Calculated properties

potassium sodium hydride (KNa2H3) (Immm) | DFT-r2SCAN | static dielectric constant: 11.3